First-principles data

r2SCAN run on ordered Hf₀.₇₅Ti₀.₂₅C (Cmmm, No. 65) finished: elastic tensor component C11 = 499 GPa, elastic tensor component C12 = 113 GPa, elastic tensor component C13 = 124 GPa, elastic tensor component C22 = 514 GPa, elastic tensor component C23 = 113 GPa, elastic tensor component C33 = 500 GPa
r2SCAN+rVV10 run on PtTe₂I (C2/m, No. 12) finished: density of states at the Fermi energy = 0.43 per eV per atom